r²SCAN predicts that RaPbF6 [Cmme] has an E_f of -2.9 eV/atom.

r²SCAN gives AgBi3O6(10-2) [P2_1/c] (remark: perhaps lowered by a distortion) a surface energy σ of 0.6 J m⁻².

r²SCAN gives FeCoAs2 [Pmn21] a ρ_calc of 8.20 g/cm³, an energy above the convex hull of competing phases of 108 meV atom⁻¹, an atomization energy per atom of 3.91 eV/atom and a N(E_F) of 0.31 per eV per atom.

anisotropic Eliashberg theory in r2SCAN gives Pd2BeSi [P2_1] (spin-orbit: if heavy) a superconducting transition temperature from anisotropic Eliashberg theory in r2SCAN, including any correction for spin-orbit coupling of 0.0 K.

G0W0@r2SCAN gives TiNiZn2 [F-43m] a G0W0 quasiparticle lifetime of electrons 2 eV above the Fermi level of 4.7 fs, a hot-electron inelastic mean free path at 2 eV calculated with G0W0 of 1.6 nm, a hot-electron inelastic mean free path at 5 eV calculated with G0W0 of 0.8 nm, a G0W0 hole lifetime at 2 eV of 5.2 fs and a hot-hole inelastic mean free path λ_h at 2 eV from one-shot GW of 0.5 nm.

AMSET without the carriers' screening of phonons (r2SCAN's bands fitted to HSE06's, with spin-orbit coupling) predicts that SrNb2O4 [Pbcm] has a p-type carrier mobility at 600 K computed with AMSET of 21 cm²/Vs, a peak thermoelectric power factor (PF) for holes calculated with AMSET at 600 K of 4.3 μW/(cm K²), a p-type Seebeck coefficient S (10¹⁹ cm⁻³, 600 K, AMSET) of 312 μV K⁻¹, a p-type zT_max at 600 K for an assumed κ_lat of 0.22, a μ_h (AMSET, 600 K, second-best axis) of 23 cm²/Vs and an intrinsic hole–polar-phonon scattering rate at 600 K of 117.3 per ps.

perturbation theory (r2SCAN) gives CuIn3Se5 [P1] a high-frequency dielectric constant ε_∞ used in the AMSET calculation of 8.6.

r²SCAN predicts that YAsS [Pnma] has a magnetic moment per atom of 0.0 μB/atom.